Compound & Symmetry & Case & Theory & Remark & Result & experiment \\
\hline
HfOs (110) & Pm$\bar{3}$m & 6.8-Å-thick slab & GGA-PBEsol & - & electron work function 4.65 eV & - \\
ordered CdSe$_{0.5}$S$_{0.5}$ & P$\bar{4}$m2 & - & Stillinger-Weber (force field) & - & average volume per atom 26.2 Å³/atom & - \\
Sb2Te3 & R-3m & sheet, 1 layer & LDA (VWN) & - & m$_e$* 0.09 mₑ & - \\
ordered Ga$_{0.2}$Al$_{0.8}$As$_{0.2}$Sb$_{0.8}$ & P1 & - & HSE06@PBE & - & theoretical band-gap energy 1.39 eV & - \\
BiNaO$_6$SnTi & R3 & - & GGA-PBEsol & - & m$_e$* 0.74 mₑ & - \\
C$_2$VZr & R$\bar{3}$m & - & DFT-LDA & doubtful: it includes the strain energy of another functional's geometry & ΔE$_f$ -0.61 eV per atom & - \\
Al$_3$As$_4$In$_3$PSb & Cm & - & SevenNet-0 (machine-learned potential) & - & VRH shear modulus G 22.26 GPa; Young's modulus E in the Hill approximation 58.77 GPa; Γ-point frequency of the computational cell's topmost phonon branch 373.6 1/cm; ΔE$_{mix}$ vs. Cm In$_6$SbAs$_4$P and Cm Al$_6$SbAs$_4$P -5.263 meV per atom; Poisson's ratio (Voigt–Reuss–Hill average) 0.320; empirical-model Hv 3.362 GPa & - \\
KNaTe & Pnma & (001) surface, 18.8 Å film & PBE0@PBE & - & theoretical band-gap energy 3.21 eV & - \\
GaN$_3$Sc$_2$ & - & (10$\bar{1}$0) surface slab, approximately 8 Å thick, {211} in cubic notation & GLLB-SC & - & theoretical E$_g$^dir 2.353 eV & - \\
ordered ZnIn$_{0.5}$Al$_{1.5}$O$_4$ & Cm & - & r²SCAN & - & theoretical band-gap energy 2.64 eV & - \\
AlN$_6$Sc$_5$ & P2/m & - & PBEsol0 & - & theoretical largest E$_g$ near the Fermi energy 1.806 eV; theoretical HOMO-LUMO energy gap ΔE$_{HL}$ 1.806 eV & - \\
GeSiW & I4mm & - & PET-OMat-S (machine-learned potential) & - & VRH shear modulus G 138.2 GPa; Young's modulus E in the Hill approximation 333.1 GPa; C11 325.9 GPa; C12 136.8 GPa; C13 91.95 GPa; C33 403.9 GPa & - \\
ordered SrTe$_{0.75}$Se$_{0.25}$ & Pm$\bar{3}$m & - & GGA-PBEsol & - & isotropic aggregate V$_S$ 2.183 km s⁻¹; θ$_D$^el 221.1 K & - \\
nickel monosilicide & - & (001) surface slab, thickness t ≈ 14 Å & PBE+rVV10L & - & electronic DOS in a window of about ±0.2 eV centered on the Fermi energy 0.399 states/eV per atom & - \\
Ga$_6$N$_5$P & P3m1 & point defect Li$_{\mathrm{i}}^{0}$, 36-site supercell, all Δμ = 0 relative to the elemental phases & GGA-PBEsol & - & defect formation energy 1.16 eV & - \\
iron platinum (11$\bar{2}$0) & R$\bar{3}$m & 5.4-Å-thick slab & PET-OMat-S (machine-learned potential) & - & surface energy per unit area 2.04 J m⁻² & - \\
Sc2Se3 & Pnma & (010) surface, 5.7 Å film & HSE & - & theoretical band-gap energy 2.23 eV & bulk Sc2Se3 (Fddd): band gap = 2.13 eV \\
FeB-type manganese monoboride (001) & - & 8.1-Å-thick slab & r²SCAN & - & electronic DOS in a window of about ±0.2 eV centered on the Fermi energy 0.503 states/eV per atom; spin polarization near the Fermi level -3.58 %; highest spin moment of any atom 3.157 μB & - \\
rock-salt ZnO & Fm-3m & (110) surface, 9.0 Å film & rigid-ion Morse (force field) & - & surface energy per unit area 1.94 J m⁻² & - \\
AgCo & P4/mmm & - & WC & - & magnetic moment 0.89 μ_B/atom & - \\
Ni2GeSi & Pmn21 & - & GGA-PBE & - & average volume per atom 13.0 Å³/atom & - \\
rutile germanium dioxide (001) & - & 7.3-Å-thick slab & PBE+D3(BJ) & doubtful: it includes the strain energy of another functional's geometry & surface energy per unit area 2.43 J m⁻² & - \\
ordered Sn$_{0.5}$Ge$_{0.25}$Si$_{0.25}$ (11$\bar{2}$0) & R3m & H-terminated 6.5 Å slab & GGA-PBEsol & - & valence band maximum below the vacuum level 4.73 eV & - \\
Al$_7$Cu & Pmmm & point defect V$_{\mathrm{Al}}^{0}$ (site 1 of 4), supercell of 32 atoms & GGA-PBEsol & doubtful & electronic DOS in a window of about ±0.4 eV centered on the Fermi energy 0.399 states/eV per atom & - \\
ZnIn2S4 & Fd-3m & Mg substituting for In, 25% Mg & GGA-PBE & doubtful: the moment doesn't fit the electron count, so bands are partly filled on this k-mesh & theoretical largest E$_g$ near the Fermi energy 1.669 eV; theoretical HOMO-LUMO energy gap ΔE$_{HL}$ 0.000 eV & undoped ZnIn2S4 (spinel, Fd-3m): band gap = 2.4 eV (80 K, photoluminescence and resonant Raman) \\
PbSe$_2$Ta & P$\bar{6}$m2 & - & SCAN & doubtful & electronic DOS in a window of about ±0.4 eV centered on the Fermi energy 0.372 states/eV per atom & - \\
Cl$_8$MnNa$_4$Ni & P2/m & - & WC+U & - & magnetic moment 0.50 μ_B/atom & - \\
CGeSiSn & R3m & point defect V$_{\mathrm{Sn}}^{0}$, supercell of 28 atoms & TPSS & - & electronic DOS in a window of about ±0.4 eV centered on the Fermi energy 0.246 states/eV per atom & - \\
ordered W$_{0.25}$Mo$_{0.75}$N & P$\bar{3}$m1 & point defect Mo$_{\mathrm{W}}^{0}$, supercell of 32 atoms & DFT-LDA & - & average outward movement of the atoms coordinating the defect site 0.006 Å; largest displacement of a host atom 0.009 Å & - \\
Ni2Pt2GeSi3 & Pm & - & WC & doubtful: it includes the strain energy of another functional's geometry & ΔE$_{mix}$ vs. Pm Pt$_4$GeSi$_3$ and Pm Ni$_4$GeSi$_3$ 20.47 meV per atom & - \\
ZrTiS2Se2 & P-3m1 & P substituting for Se, 12.5% P & PBE+D3(BJ) & - & electronic DOS in a window of about ±0.4 eV centered on the Fermi energy 0.228 states/eV per atom & - \\
alpha-hafnium (10$\bar{1}$0) & - & 21.9-Å-thick slab & WC & - & theoretical band-gap energy 0.00 eV & bulk Hf (hcp, P63/mmc): band gap = 0 eV (a metal, no gap) \\